Computed values

According to r2SCAN+rVV10, a Zr atom (in C4H13N2OZr; bonded to 2 N and O, and to 3 O of the surface) of the adsorbed product of the step O-Zr(NMe2)3* + H2O → O-Zr(NMe2)2(OH)* + HNMe2 (earlier: Zr(NMe2)4 binds at O-H and loses NMe2 as HNMe2) on hydroxylated hexagonal La2O3(0001), with 10.0 OH per nm² (coverage 0.83 per nm²) (remark: one of several forms of this termination; the surface is metastable, as it has a lower form; the product may have lower forms) has a min. Zr-N bond distance of 2.10 angstrom, a maximum bond distance r_max(Zr–N) of 2.19 angstrom, a length of the Zr–O bond of 2.11 angstrom, a distance from Zr to the nearest surface O atom of 1.99 angstrom, a distance from Zr to the farthest surface O atom bonded to it of 2.39 angstrom and a z coordinate relative to the highest non-hydrogen atom of the slab without adsorbate of 1.2 angstrom.